Calculated properties

- orthorhombic GaCuSiO4 (space group No. 24): r2SCAN calculated widest gap near the Fermi level 0.717 eV, calculated gap between filled and empty levels 0.717 eV
- tetragonal AuLa2LiO2Te2 (space group No. 115), fluorine-for-oxygen substitution (site 2 of 2), 1 in every 8 substituted: HSE06 calculated widest gap near the Fermi level 1.915 eV, calculated gap between filled and empty levels 0.000 eV
- monoclinic AlKS2 (space group No. 5), neutral interstitial potassium, periodic cell with 32 atoms: r2SCAN+rVV10 (remark: doubtful: the moment doesn't fit the electron count, so bands are partly filled on this k-mesh) calculated widest gap near the Fermi level 3.378 eV, calculated gap between filled and empty levels 0.000 eV
- monoclinic In2B5N7 (space group No. 8), gallium-for-boron substitution (site 4 of 5), 1 in every 15 substituted: AM05 calculated widest gap near the Fermi level 0.603 eV, calculated gap between filled and empty levels 0.603 eV